When a lead dopant on a magnesium site in Sn3Pd3Mg2 in P63/mcm (substituted fraction x = 1/8) is calculated with HSE06, the substitution energy is 1.4 eV.
When Cd substituting for Ag (site 2 of 2) in Ag3SnSe4 in I-42m (1 in 12) is calculated with MACE-MPA-0 (machine-learned potential), the substitution energy is -1.4 eV.
When a sulfur dopant on an arsenic site in Pb2AsI in R3m (substituted fraction x = 1/7) is calculated with HSE06, the substitution energy is -0.2 eV.
When a scandium dopant on a zirconium site in a sheet of ZrHf2S4Se2 (substituted fraction x = 1/4) is calculated with HSE06 (remark: doubtful: it includes the strain energy of another functional's geometry), the substitution energy is 0.8 eV.
We ran HSE06 on a cobalt dopant on a bismuth site in Bi2Si3O9 in P63/m (substituted fraction x = 1/4) (remark: doubtful: it includes the strain energy of another functional's geometry) and found that its substitution energy is 1.5 eV.
We ran PBEsol on a scandium dopant on a gold site in yuanjiangite (SnAu) (substituted fraction x = 1/16) (remark: doubtful) and found that its substitution energy is -0.3 eV.
When a zinc dopant on a copper site in Cu4AgTi in F-43m (substituted fraction x = 1/16) is calculated with r2SCAN+SOC (remark: doubtful: it includes the strain energy of another functional's geometry), the substitution energy is -0.3 eV.
We ran LDA on a chlorine dopant on a sulfur site (site 3 of 3) in ordered ZnS0.6Te0.4 in R3m (substituted fraction x = 1/12) (remark: doubtful: it includes the strain energy of another functional's geometry) and found that its substitution energy is 1.2 eV.
When a sulfur dopant on an oxygen site (next to 2 Ta) in Ta2Ca2O7 in Fd-3m (substituted fraction x = 1/28) is calculated with r2SCAN+D3(BJ)-ATM, the substitution energy is 4.6 eV.
We ran MACE-MPA-0 (machine-learned potential) on Se substituting for S (site 4 of 6) in CdS in Cm (1 in 24) and found that its substitution energy is 0.1 eV.
When In substituting for Ge (site 3 of 3) in Y2Pt3AlGe4 in P-4m2 (1 in 16) is calculated with AM05 (remark: doubtful: it includes the strain energy of another functional's geometry), the substitution energy is 1.2 eV.
We ran r2SCAN+D3(BJ) on S substituting for Se (site 5 of 6) in W2Se3Te in P1 (1 in 12) and found that its substitution energy is -0.5 eV.
We ran PBEsol on a phosphorus dopant on an oxygen site (4-fold site) in CaGeO3 perovskite in Pnma (substituted fraction x = 1/24) and found that its substitution energy is 7.4 eV.
We ran PET-OMAD-S (machine-learned potential) on Mg substituting for Zr (next to 12 Zn and 4 Zr) in ScZr3Zn8 in P3m1 (1 in 9) and found that its substitution energy is 0.4 eV.
We ran AM05 on a bismuth dopant on a tellurium site (site 5 of 5) in ordered Mg0.2Hg0.8Te in Cm (substituted fraction x = 1/15) (remark: doubtful: it includes the strain energy of another functional's geometry) and found that its substitution energy is 1.4 eV.
We ran r2SCAN on a magnesium dopant on a scandium site (14-fold site) in PdSc2 in Fd-3m (substituted fraction x = 1/16) and found that its substitution energy is 0.3 eV.